Formula  Functional  Remark  Valence offset (film less substrate) [eV]  Conduction offset (film less substrate) [eV]
film of M'-type GdTaO4(001) on tetragonal SnO(001)  r2SCAN+rVV10 with HSE06 band edges  4f levels left out  -3.65  1.71